Simulation summary

Pd3PtIn4 [#229]
functional: r²SCAN
calculated density: 11.56 g/cc
mean NN distance: 2.832 Å
cell length a: 6.541 Å
mean interatomic distance between palladium and its 8 nearest neighbouring atoms: 2.832 Å
mean interatomic distance between platinum and its 8 nearest neighbouring atoms: 2.832 Å

ordered BaY2Se2.5S0.5 [#12]
functional: r²SCAN
calculated density: 5.480 g/cc
mean NN distance: 2.904 Å
cell length a: 22.38 Å
length of lattice vector b: 4.160 Å
cell length c: 7.266 Å
lattice angle β of the conventional cell: 108.7 °

Cu3AgGa2Al2Te8 [#5]
functional: HSE
calculated density: 5.527 g/cc
mean NN distance: 2.613 Å
cell length a: 8.561 Å
length of lattice vector b: 12.40 Å
cell length c: 8.565 Å
lattice angle β of the conventional cell: 90.00 °

Cs3KIn6 [I-4m2]
functional: GGA-PBEsol
calculated density: 4.904 g/cc
mean NN distance: 3.212 Å
cell length a: 6.862 Å
cell length c: 16.20 Å
mean interatomic distance between cesium and its 12 nearest neighbouring atoms: 4.072 Å
mean interatomic distance between potassium and its 12 nearest neighbouring atoms: 4.022 Å